Computed values

| Crystal | Space group | Method | Remark | Formation enthalpy [eV atom⁻¹] |
|---|---|---|---|---|
| Ag2Co3Lu | P6/mmm | GGA-PBEsol | - | 0.1 |
| Bi2FeO6Ru | P4/mmm | GGA-PBE | doubtful: it includes the strain energy of another functional's geometry | -0.9 |
| Al3C5Zr3 | P6_3/mmc | GGA-PBE | doubtful: it includes the strain energy of another functional's geometry | -0.6 |
| ordered In0.5Ga0.5Te | P4/mmm | RPBE | - | -0.2 |
| CdHg4SeTe4 | I-4 | SCAN | doubtful: it includes the strain energy of another functional's geometry | -0.2 |
| AlCNTi | P4/mmm | LDA | - | -1.1 |
| LaO6SbZn2 | R-3 | revTPSS | doubtful: it includes the strain energy of another functional's geometry | -2.0 |
| Br3CsI3RbTi | C2 | PET-OMAD-S (machine-learned potential) | - | -1.5 |
| S2Se2TaW | P3m1 | optB88-vdW | doubtful: it includes the strain energy of another functional's geometry | -0.9 |
| F2MgN2Sc2 | F-43m | GGA-PBE | - | -2.2 |
| Bi2Ca2H4MgO10 | P-1 | GGA-PBEsol | - | -1.6 |
| Pt2SSe3 | P-1 | r2SCAN+rVV10 | doubtful: it includes the strain energy of another functional's geometry | -0.4 |